Computed values

V2W6CN7 (P3m1); MACE-MPA-0 (machine-learned potential); stiffness matrix element C44 135.0 GPa; ν (Hill average) 0.312